We ran transition-state theory on optB88-vdW//r2SCAN+rVV10 (no better than guessing on published processes) on the initial uptake of (2,4-dimethylpentadienyl)(ethylcyclopentadienyl)ruthenium with no inhibitor on adsorbate-free Ru(0001) against model SiOCH (methylated a-SiO₂, 2.8 Si-bound CH₃ and 1.4 OH per square nanometre) (precursor gas at 10 Pa) (remark: r2SCAN+rVV10 missed its lab check on sticking probabilities; first steps on ideal surfaces, not a film's selectivity; one patch of a glass that a learned potential made; the limits are for a further step that takes 1 s or no time; the slab may have a lower form; this approach missed its lab check on selectivity; uptake on Ru(0001) may be too high; uptake on SiOCH may be too low) and found that its lower bound on log10(r_uptake on Ru(0001) / r_uptake on SiOCH) at 150 °C is 7.4 and its upper estimate of log10 of the uptake rate on Ru(0001) relative to SiOCH at 150 °C is 8.9.